Crystal  Symmetry  System  Functional  Lattice contribution to the thermal conductivity along a within one grain of size 100 nm [W/(m·K)]  κL along b in a single 100 nm grain [W/(m·K)]  κL along c in a single 100 nm grain [W/(m·K)]
LaAuO2  No. 71  at 600 K  r2SCAN  2.6  2.5  4.2
wurtzite-derived Mg2SbN3  -  at 600 K  r2SCAN  7.6  8.3  12
MgRu2O6  No. 162  at 300 K  r2SCAN  4.3  4.3  2.6
GaSnAsO6  No. 163  at 300 K  r2SCAN  11  11  12
As2TeSe2  No. 12  at 300 K  r2SCAN+rVV10  0.44  2.4  0.67
NaTlAc2Te4  No. 10  at 300 K  r2SCAN+rVV10  0.75  0.94  0.57
YInS3  No. 11  at 300 K  r2SCAN+rVV10  0.77  1.6  0.93
SrBiO(AsO4)  No. 2  at 600 K  r2SCAN  1.4  1.3  1.5